Formula; Symmetry; Method; Cell volume per atom [A^3/atom]
tetragonal Ba2LaTh2Sb3S2; I4/mmm; r2SCAN+rVV10; 32.4